* hydrolysis of the Al–N bond in the AlN cluster model Al(OH)F(H₂O)-NHAl(OH)₂(H₂O) by H2O in aqueous solution, extra explicit H2O: 3, medium: pure water, reaction: hydrolysis: r2SCAN-D4/SMD//B3LYP-D4 (remark: this method missed its lab check; the metal has fewer neighbors than in many solids, so may react far more easily than its film; the metal may hold too few waters; ωB97M-V's barriers on metals are below measured ones; forms with a further bridge, which can be much lower, were left out) ΔG‡(25 °C, largest rise from reactants or any earlier minimum) 48.9 kJ/mol, log10(k_Eyring/s⁻¹) per bond at 25 °C in pure water 4.2
* amorphous In-Ga-Zn oxide (In:Ga:Zn = 1:3:2), O atom (neighbours Ga at 1.87 Å (which has 4 O), Zn at 1.95 Å (5 O), Zn at 2.12 Å (4 O), Zn at 2.15 Å (4 O)), defect-free, quenched sample 6, 1 eV broadening, energy scale calibrated to ZnO's measured peak: LAK with a full core hole on r2SCAN geometries (remark: such values missed their lab check; a learned potential made the glass) O K-edge absorption onset at a cross section of 0.25 Mb 532.38 eV, center of gravity of the O K-edge absorption from 528 to 548 eV 538.46 eV, X-ray absorption peak energy E_p (O K edge, 1st of 2 peaks) 534.6 eV, energy of the 2nd of 2 maxima in the oxygen K-edge X-ray absorption spectrum 545.2 eV